crystal; space group; system; measured; theory; remark; result
NiAs-type nickel monotelluride; No. 194; -; -; PBEsol; doubtful; density of states within about 0.2 eV of the Fermi level 0.578 states/eV per atom
trigonal ordered Sn0.25Ge0.125Si0.625; No. 156; -; -; r2SCAN; -; volume 23.5 Å³/atom
orthorhombic HfO8Si2Sn; No. 65; -; -; PBE; -; bulk modulus 229 GPa
orthorhombic Al3As2InP2; No. 25; -1.6% uniaxial strain along [100]; -; r2SCAN; -; volume 22.7 Å³/atom
NbPbS2; P63/mmc; -; -; LDA; -; bulk modulus 86 GPa
LiNbO3-type lithium metatantalate; -; +1.2% biaxial strain in the (11-20) plane; -; LDA; -; "energy relative to the unstrained cell 2.816 meV/atom; mean in-plane stress, positive in tension 3.614 GPa"
GeSn7; P-43m; +0.8% uniaxial strain along [110]; -; PBEsol+D3(BJ); -; density of states within about 0.2 eV of the Fermi level 0.079 states/eV per atom
Ti5Nb2C3N4; R3m; at 4 GPa; -; vdW-DF-cx; -; density of states within about 0.4 eV of the Fermi level 0.338 states/eV per atom
trigonal magnesium cadmium zinc telluride (MgCd2ZnTe4); No. 156; -; -; SevenNet-l3i5 (machine-learned potential); without LO-TO splitting; highest zone-center phonon 232 cm-1
cubic tin antimonide (Sn3Sb2); No. 224; -1% biaxial strain in the (001) plane; -; PBEsol; -; "energy relative to the unstrained cell 0.136 meV/atom; mean in-plane stress, positive in tension -0.136 GPa"
tetragonal intermetallic CoAgCu6; No. 123; -1% biaxial strain in the (001) plane; -; PBEsol; -; largest spin moment on one atom 1.332 μB
L12 LaPb3; No. 221; -; band gap = 0 eV (Cu3Au type, a metal, no gap); RPBE; -; calculated band gap 0.00 eV
GePTe2Ti; -; freestanding sheet, +1% biaxial strain in its plane; -; PBEsol+SOC; doubtful; work function 4.99 eV
rhombohedral magnesium scandium gallium oxide (Mg2ScGa3O8); No. 166; -; -; SevenNet-l3i5 (machine-learned potential); -; formation energy -2.40 eV/atom
orthorhombic barium bismuth niobium oxide (Ba2BiNbO6); No. 38; -; -; PBEsol; doubtful; electron effective mass 2.60 m_e
trigonal indium aluminum antimonide (In2AlSb3); No. 156; -; -; PBE; doubtful; "shear modulus (Hill average) 18.16 GPa; Young's modulus (Hill average) 47.38 GPa; elastic constant C11 64.69 GPa; elastic constant C12 34.10 GPa; elastic constant C13 21.62 GPa; elastic constant C33 78.89 GPa"